We ran HSE06 hybrid DFT on Ca on Hf's site next to Sn on Hf's site in monoclinic HfO2 in P21/c (charge -1, spin 1/2, about C1 symmetry, nucleus: Ca with 7 O at 2.19 to 2.44 Å, part of the defect, 2.44 Å from the atom with the most spin) (remark: this charge is never the stable one; the isotropic part lacks core polarization) and found that its ⁴³Ca hyperfine tensor eigenvalue of smallest absolute value is -4.59 MHz, its intermediate-magnitude principal value of the ⁴³Ca hyperfine tensor is -4.59 MHz and its Ca-43 hyperfine principal value with the largest modulus is -9.09 MHz.